{"compound": "Fe4Pt", "space_group": "No. 87", "system": "boron interstitial defect", "method": "r2SCAN", "E_bind (single B interstitial) [eV]": -1.36, "excess volume of the cell with one added B atom over the pristine cell [Å3]": 8.6, "total magnetic moment of the cell with one extra B atom relative to the pristine cell [μB]": -1.52}
{"compound": "HgZn2O3", "space_group": "No. 43", "system": "boron interstitial defect", "method": "r2SCAN", "E_bind (single B interstitial) [eV]": 2.79, "excess volume of the cell with one added B atom over the pristine cell [Å3]": 14.0, "total magnetic moment of the cell with one extra B atom relative to the pristine cell [μB]": 0.00}
{"compound": "rhodarsenide (Rh2As)", "system": "boron interstitial defect", "method": "PBEsol", "E_bind (single B interstitial) [eV]": -0.67, "excess volume of the cell with one added B atom over the pristine cell [Å3]": 14.9, "total magnetic moment of the cell with one extra B atom relative to the pristine cell [μB]": 0.00}
{"compound": "MnFe7", "space_group": "No. 139", "system": "boron interstitial defect", "method": "r2SCAN", "E_bind (single B interstitial) [eV]": -0.44, "excess volume of the cell with one added B atom over the pristine cell [Å3]": 5.9, "total magnetic moment of the cell with one extra B atom relative to the pristine cell [μB]": -1.65}
{"compound": "ZrNbC2", "space_group": "No. 166", "system": "boron interstitial defect", "method": "r2SCAN", "E_bind (single B interstitial) [eV]": -2.10, "excess volume of the cell with one added B atom over the pristine cell [Å3]": 7.7, "total magnetic moment of the cell with one extra B atom relative to the pristine cell [μB]": 0.00}
{"compound": "V3GaC2", "space_group": "No. 194", "system": "boron interstitial defect", "method": "r2SCAN", "remark": "with one C atom pushed out of its site", "E_bind (single B interstitial) [eV]": -2.16, "excess volume of the cell with one added B atom over the pristine cell [Å3]": 8.4}
{"compound": "Mo2AlC MAX phase", "system": "boron interstitial defect", "method": "r2SCAN", "E_bind (single B interstitial) [eV]": -1.49, "excess volume of the cell with one added B atom over the pristine cell [Å3]": 9.1, "total magnetic moment of the cell with one extra B atom relative to the pristine cell [μB]": 0.00}
{"compound": "TiGeSi", "space_group": "No. 15", "system": "boron interstitial defect", "method": "r2SCAN", "E_bind (single B interstitial) [eV]": -1.24, "excess volume of the cell with one added B atom over the pristine cell [Å3]": 5.5, "total magnetic moment of the cell with one extra B atom relative to the pristine cell [μB]": 0.00}